- Cu3Au-type Pt3V(111) slab, outermost layer Pt3V, subsurface Pt3V: r²SCAN surface formation energy 1.93 J/m2
- LaSiBO5 in P31: r2SCAN with HSE06 band edges p-type pinning energy E_pin(p) − E_VBM 1.48 eV, n-type pinning energy below the conduction band minimum 2.04 eV
- GeNbTe in P4/nmm: r2SCAN+rVV10 smallest germanium–germanium separation d_min 2.56 Å, shortest Ge–Nb bond length 2.70 Å, shortest Nb–Te bond length 2.90 Å
- CaBiO4CF in Pcca, F vacancy (V_F): DD-RSH-CAM (remark: The perfect crystal gains by a distortion that a defect or a carrier set off in another calculation, so it is probably unstable at 0 K, and these numbers are for the undistorted form) (1+/0) level relative to the valence band maximum 5.59 eV, (1+/0) level's depth below the conduction band minimum 0.00 eV